Computed values

According to r²SCAN, HfO$_2$ (Pca2₁) ((001)-oriented film under +1% epitaxial (biaxial) strain, coherent polarization switching through the tetragonal phase) (remark: the same calculation in r2SCAN+rVV10 missed its lab check; real films switch at far lower fields) has a forward intrinsic coercive field (maximum-slope estimate from the switching path) of 18.0 MV/cm and an intrinsic E$_c$ from the steepest slope of the path (backward) of 17.7 MV/cm.

According to r²SCAN+rVV10, Ge-doped polar orthorhombic Hf$_{0.25}$Zr$_{0.75}$O$_2$ (Pca2₁) with Ge on 6.25% of cation sites (σ = 0, Zr$_{23}$Hf$_7$Ge$_2$O$_{64}$ SQS (one configuration), homogeneous P reversal through Pbcm, O anions traversing the metal planes) (remark: this method missed its lab check; real films switch at far lower fields) has a forward intrinsic coercive field (maximum-slope estimate from the switching path) of 17.2 MV/cm and an intrinsic E$_c$ from the steepest slope of the path (backward) of 17.2 MV/cm.

At the r²SCAN level, Te-doped polar orthorhombic ZrO$_2$ (Pca2₁) with Te on 6.25% of cation sites (fully relaxed, one Zr$_{30}$Te$_2$O$_{64}$ SQS, uniform switching through the tetragonal P4_2/nmc structure) (remark: the same calculation in r2SCAN+rVV10 missed its lab check; real films switch at far lower fields) shows a forward intrinsic coercive field (maximum-slope estimate from the switching path) of 16.3 MV/cm and an intrinsic E$_c$ from the steepest slope of the path (backward) of 17.2 MV/cm.

At the r²SCAN+rVV10 level, wurtzite AlN doped with 16.7% Y on the cation sites (stress-free, one Al$_{40}$Y$_8$N$_{48}$ SQS, homogeneous ferroelectric reversal along the path through the layered-hexagonal nonpolar reference) (remark: this method missed its lab check; real films switch at far lower fields) shows a forward intrinsic coercive field (maximum-slope estimate from the switching path) of 27.5 MV/cm and an intrinsic E$_c$ from the steepest slope of the path (backward) of 27.2 MV/cm.